Computed values

bare W(110) versus amorphous Si3N4 with 4.3 NH2 and 4.3 NH per nm², initial uptake of tetrakis(dimethylamido)hafnium after the inhibitor pyrrole (100 Pa; a layer with a one-molecule gap in each cell wherever it stays), precursor at 10 Pa by transition-state theory on optB88-vdW//r2SCAN+rVV10 (no better than guessing on published processes) (remark: r2SCAN+rVV10 missed its lab check on sticking probabilities; first steps on ideal surfaces, not a film's selectivity; one patch of a glass that a learned potential made; the slab has a lower form; this approach missed its lab check on selectivity; uptake on Si3N4 is rough; uptake on W(110) may be too low) -> log10 of the relative uptake rate on W(110) versus Si3N4 at 150 °C 0.1, log10 of the relative uptake rate on W(110) versus Si3N4 at 250 °C 0.1, log10 of the relative uptake rate on W(110) versus Si3N4 at 350 °C 0.1